{"formula": "silicon pyrophosphate", "sg": "P63/m, #176", "xc": "r2SCAN meta-GGA", "largest component of the Pockels tensor [pm/V]": 0.00, "largest product of the cubed refractive index and the Pockels coefficient [pm/V]": 0.00, "highest n³r normalized by the relative permittivity in the field direction [pm/V]": 0.00}
{"formula": "calcium hexafluoroarsenate", "sg": "I-42d, #122", "xc": "r2SCAN meta-GGA", "n_o": 1.343, "n_c": 1.362}